otherwise H-passivated Si(001)-2×1 surface with rebonded SB steps, reaction PH2C(CH3)3(g) → PHC(CH3)3* + H* (dissociative adsorption) at two neighbouring rebonded atoms at a step's foot (bare Si and bare Si), 4.73 nm² slab cell / transition-state theory on r²SCAN+rVV10 (remark: this method missed its lab check on barriers) / log10 k (s⁻¹) for barrier crossing from the adsorbed state, 400 °C: 12.1 / log10 k (s⁻¹) for barrier crossing from the adsorbed state, 600 °C: 12.3 / log10 k (s⁻¹) for barrier crossing from the adsorbed state, 800 °C: 12.4 / log10 k (s⁻¹) for barrier crossing from the adsorbed state, 1000 °C: 12.5
short-circuited metal-ferroelectric-metal capacitor with (001)-oriented Pca21 ZrO2 and WSi2(110) electrodes, 8 cation planes thick, tetragonal WSi2 strained to fit the film, abrupt single-domain model, polarization counted from cubic fluorite, at the interface that the polarization points toward / r²SCAN+rVV10 (remark: not checked against measurements; the electrode is strained by up to 7.2%; the film reconstructed here) / density of atomic contacts across the interface between film-side Zr and electrode-side W: 10.0 per nm² / length of the shortest contact between zirconium in the film and tungsten in the electrode: 2.87 angstrom / avg. contact length, film Zr to electrode W: 3.21 angstrom / density of atomic contacts across the interface between film-side Zr and electrode-side Si: 13.8 per nm² / length of the shortest contact between zirconium in the film and silicon in the electrode: 2.92 angstrom / avg. contact length, film Zr to electrode Si: 3.07 angstrom
CCCC* → 2 C2* on Si-terminated NiSi2(111) / RPBE//rev-vdW-DF2 (remark: the surface itself rearranges) / E_TS − E_IS, with the adsorbed reactant as initial state: 0.76 eV
In-Ga-Zn oxide (amorphous, 1:1:2 metal atomic ratio), O atom (bonded to 1 In and 3 Zn; 3.89 Å from the defect) at interstitial H (charge +1; as a hydroxyl; nearest metals Zn at 2.3 Å, In at 2.6 Å, In at 2.8 Å, Ga at 2.8 Å and Zn at 3.3 Å) / HSE06 on r²SCAN geometries (remark: such values missed their lab check; a learned potential made the glass) / ¹⁷O quadrupole coupling constant (C_Q): 4.29 MHz
CO adsorbed on fluorinated β-Ga2O3(010), with 2.9 terminal F and 8.7 bridging F per nm², coverage 0.73 per nm², intact / rev-vdW-DF2//r²SCAN+rVV10 (remark: not checked against measurements; the surface is metastable, as it has a lower form) / adsorption energy E_ads (negative = exothermic): -0.70 eV
boron at the Σ7 (0001) twist grain boundary in hexagonal close-packed ruthenium, solute coverage of one atom per 1.33 nm² / GGA-PBEsol (remark: only its sign in r2SCAN was checked against measurements) / free-surface minus interface segregation energy per solute atom (Rice-Wang, negative = embrittling), with the most stable site on either fracture surface: 0.25 eV
neutral B atom interacting with a neutral V atom in vacuum, lowest potential curve found, separated-atom asymptote set to zero / scalar-relativistic LDA (remark: not checked against measurements) / interaction energy at a separation of 1.4 Å: -1.111 eV / interaction energy at a separation of 1.5 Å: -2.126 eV / interaction energy at a separation of 1.6 Å: -2.632 eV
initially bare Si0.5Ge0.5(100), with buckled dimers (p(2×2)), after adsorbing 3.3 Br per nm², 1.23 nm² cell / HSE06//r²SCAN+rVV10 (remark: one random arrangement of the alloy; r2SCAN+rVV10 missed its lab check on level shifts) / valence band edge of the top half of the slab, referenced to the vacuum level: -5.97 eV / conduction band edge of the slab's upper half on the absolute (vacuum) scale: -5.05 eV
diamond-cubic Ge, substitutional rhenium (ReGe), net spin moment: 1 μB for charge 0, 0 μB for charge -1 / HSE06 (remark: such barriers missed their lab check, and real ones can be far lower) / classical barrier for electron capture at charge state 0 (configuration-coordinate diagram): 1.70 eV / Marcus electron-capture barrier, q = 0: 1.98 eV / hole capture barrier from Marcus theory (initial charge state -1): 0.02 eV
β-Si3N4(0001) with 6.0 OH/nm² and 6.0 NH/nm², reaction RuCpEt(CO)2 → Ru(C5H5)Et(CO)* + CO (RuCpEt(CO)2 = dicarbonyl(cyclopentadienyl)(ethyl)ruthenium), lateral cell area: 1.50 nm² / r²SCAN+rVV10 (remark: the slab has a lower form) / Bader partial charge on the reacting O atom in the transition-state structure: -1.47 e / Bader partial charge on the reacting Ru atom in the transition-state structure: 0.85 e / Bader partial charge on the reacting C atom in the transition-state structure: 0.98 e
the gas-phase dissociation Bi(OH)2 → Bi(OH) + OH / ωB97M-V//ωB97X-D3(BJ) (remark: not checked against measurements) / bond dissociation energy at 0 K: 2.73 eV
MeNH2 adsorbed on fluorinated monoclinic HfO2(-111), with 18.3 F per nm², coverage 0.76 per nm², intact / RPBE-D3//r²SCAN+rVV10 (remark: not checked against measurements; the surface is metastable, as it has a lower form; a bond of the surface opens) / adsorption energy E_ads (negative = exothermic): -1.29 eV
In-Ga-Zn oxide (amorphous, 1:4:1 metal atomic ratio), Ga atom (with a share of the trapped electrons; neighbours O at 1.91, 1.94, 2.10 and 2.25 Å; nearest metal Ga at 2.96 Å; 1.5 Å from the defect) at an O vacancy (charge 0; the missing O was bonded to 3 Ga; nearest metals Ga at 1.5 Å, Ga at 1.7 Å, Ga at 2.3 Å, Ga at 3.1 Å and Zn at 3.1 Å) / r²SCAN ΔSCF (remark: not checked against measurements; a learned potential made the glass) / Ga 2p XPS binding energy shift vs. the mean over Ga atoms in the defect-free film: -0.46 eV
4H-SiC (#186), iridium-on-silicon substitution (IrSi), 4H, hexagonal silicon site, +1 charge state, electron-phonon scattering neglected, isotropic average / r²SCAN + T-matrix and Boltzmann transport (remark: this method missed its lab check on dopants that give free carriers; the defect's scattering is probably a little low) / κ_lat(300 K) at a defect concentration of 1×10¹⁷ cm⁻³: 422 W m-1 K-1 / k_L (300 K, defect conc. 1e18 cm⁻³): 390 W m-1 K-1 / lattice thermal conductivity at room temperature for a defect concentration of 1 × 10¹⁹ cm⁻³: 297 W m-1 K-1 / k_ph (300 K, defect conc. 1e20 cm⁻³): 139 W m-1 K-1
amorphous ternary oxide containing gallium and zinc in a mole ratio of 1 to 1, O atom (bonded to 2 Ga and 1 Zn; 3.05 Å from the defect) at an O vacancy (charge +2; the missing O was bonded to 1 Ga and 3 Zn; nearest metals Zn at 2.0 Å, Zn at 2.3 Å, Zn at 2.5 Å, Ga at 3.2 Å and Ga at 3.2 Å) / r²SCAN (remark: not checked against measurements; a learned potential made the glass; includes a lasting rearrangement of the glass; without the cell's charged background, about 0.2 eV higher per unit of positive charge; with the core hole its sign may differ) / initial-state O 1s core-level shift (CLS) from the mean O binding energy in the defect-free film: 0.57 eV / initial-state O 1s core-level shift (CLS) from the same atom's binding energy in the pristine structure: 0.42 eV
thermal atomic layer deposition of PtSi from sequential Pt(CH3)2(CO)2 and SiH2Cl2 pulses on the silicon-terminated PtSi(011) surface (lattice parameters b < a < c), doses: 10 Pa for 2 s then 100 Pa for 10 s, with 5 s purges / a mean-field microkinetic model on r²SCAN+rVV10//rev-vdW-DF2 (worse than guessing on published processes) (remark: this model missed its lab check; growth from the precursor alone may be false; the model has no sink for the precursor's carbon, so any that stays limits growth; saturation is unsure, as dense layers rebuild the surface; no growth of PtSi, with solid SiC favoured; that may be false, as this functional puts deposition too far uphill) / net areal density of Pt atoms added per cycle at 100 °C: 0.00 atoms/nm² / net areal density of Si atoms added per cycle at 100 °C: 0.00 atoms/nm²
BN (#194), layered hexagonal structure / r²SCAN+rVV10 / Bader charge of B (on the site beside 3 N): 2.28 e / Bader charge of N (on the site beside 3 B): -2.28 e
zinc-blende AlAs (F-43m), interstitial H, charge -1, no free-carrier scattering, 1e20 defects/cm³ / PBEsol (partly with r²SCAN force constants) + T-matrix and Boltzmann transport (remark: the same calculation in r2SCAN missed its lab check on dopants that give free carriers; the defect's scattering is probably a little low) / average phonon-defect scattering rate at 0.5 THz: 0.026 ns⁻¹ / average phonon-defect scattering rate at 1 THz: 0.60 ns⁻¹ / average phonon-defect scattering rate at 1.5 THz: 13 ns⁻¹ / average phonon-defect scattering rate at 2 THz: 88 ns⁻¹ / average phonon-defect scattering rate at 3 THz: 62 ns⁻¹ / average phonon-defect scattering rate at 4 THz: 54 ns⁻¹
ligand-exchange reaction WF6 + Al(N(CH3)2)3 → W(N(CH3)2)F5 + Al(N(CH3)2)2F in the gas phase / ωB97X-D3(BJ) / TS entropy at 298 K and 1 bar relative to separated reactants (singlet pathway, step 2 of 2): -204.4 J/(mol K) / ZPE contribution to ΔH‡ referenced to infinitely separated reactants (singlet channel, step 2 of 2): 11.9 kJ mol⁻¹
a-Si2N2O, reaction Si-N + H2O → Si-OH + H-N of one molecule with one Si-N bond, one reaction site picked for a low-lying product, bond length 1.87 Å, first shell of the attacked Si: 1 O and 3 N, of the leaving N: 3 Si at 89° and 153° to the bond / transition-state theory on r²SCAN+rVV10 (remark: not checked against measurements; a learned potential made the glass; may be several orders of magnitude too high; the highest of 2 saddles; a higher saddle may lie on the way; no tunnelling or back reaction) / log₁₀ k (k in s⁻¹, from the reactant complex, 25 °C): -6.1 / lg r at 25 °C (reaction frequency r per bond in s⁻¹, gas uptake equilibrated at 1 bar): -6.6
180° domain wall on the (11-20) plane in wurtzite Al0.083Ga0.917N, {11-20} inversion domain boundary, 240 sites, one random draw of the alloy disorder / r²SCAN+rVV10 (remark: not checked against measurements) / areal energy density of the domain wall: 390 mJ/m² / average Peierls-type barrier for one-step motion of a flat domain wall: 325 mJ/m²
ordered Hf0.5Zr0.5O2 (#2), tungsten-on-zirconium substitution (WZr), alloy with an ordered atomic arrangement / G0W0 from r²SCAN + r²SCAN relaxation energies (remark: spin-orbit coupling matters here, and is left out; less sure for a partly filled d or f shell; the host's gap may be too narrow; not converged with the cell's size; not checked against measurements) / charge-state transition level (+/2+) referenced to the VBM: 2.87 eV
hydroxylated α-Al2O3(0001) (15.3 nm⁻² bridging OH) with 10.2 nm⁻² of the OH exchanged for Br, reaction OH(surface) + HBr(g) → Br(surface) + H2O(g), lateral cell area of 1.37 nm² / rev-vdW-DF2//r²SCAN+rVV10 (remark: not checked against measurements; a rebuilt layer, which a real surface needn't reach) / average reaction energy from zero to this coverage: 0.46 eV / coverage-averaged reaction energy, 5.1 nm⁻² → this coverage: 0.56 eV
gaseous SbH2Ph, name: dihydrido(phenyl)antimony / r²SCAN-D4//ωB97X-D3(BJ) (remark: not checked against measurements) / vertical ionization energy: 8.77 eV / adiabatic IP: 8.18 eV